crystal  symmetry  case  theory  remark  result
HfGe  Fm-3m  (110) surface, ending in half a plane of HfGe over HfGe  r²SCAN  -  surface energy per unit area 1.64 J m⁻²
CdInPSe  R3m  missing Cd atom (VCd)  HSE  further charges may be stable  trap level E_t − E_v (+2/-1) 0.27 eV; trap depth E_c − E_t (+2/-1) 1.09 eV; trap level E_t − E_v (-1/-2) 0.90 eV; trap depth E_c − E_t (-1/-2) 0.47 eV
calcium difluoride (CaF₂)  Pnma  missing F atom (VF), Wyck. 4c, x/a = 0.48, y/b = 0.25, z/c = 0.84  r2SCAN with HSE06 band edges  -  trap level E_t − E_v (+1/0) 7.39 eV; trap depth E_c − E_t (+1/0) 2.62 eV; trap level E_t − E_v (0/-1) 8.43 eV; trap depth E_c − E_t (0/-1) 1.59 eV
ordered Cd₀.₈Zn₀.₂S  R3m  Zn-site Cr (CrZn)  HSE  further charges may be stable  trap level E_t − E_v (+1/0) 0.61 eV; trap depth E_c − E_t (+1/0) 1.58 eV